Calculations on CaPS3 (C2/m, monoclinic) with MS-B86bl (remark: doubtful: it includes the strain energy of another functional's geometry) yield an E_form of -1.01 eV/atom.